With r²SCAN, we obtain for a double perovskite Ca₂O₆SbSc(111) slab a surface energy per unit area of 1.48 J m-2. With r2SCAN+rVV10, we obtain for a Fe₇Ge(112̄) slab [C2/m] a surface energy per unit area of 2.69 J m-2.